DFT results

Formula, System, Theory, Remark, "Core-level O 1s binding energy (from the vacuum level of the adsorbate-free surface, calibrated to one measured line) [eV]", Core-level O 1s binding-energy shift (relative to the substrate's own line) [eV]
α-cristobalite SiO₂(101) with 4.9 Q³ silanols/nm², "O atom (in C5H14InO; bonded to H, C and In; accepting an H bond from O, donating an H bond to O) of reacted InMe2(OiPr) (turned into C5H14InO (with H from the slab, on O)), coverage 0.61 per nm²", HSE06 ΔSCF on r2SCAN+rVV10 geometries, "its lab check passed, but had no case like this; other products may be lower", 538.92, 0.97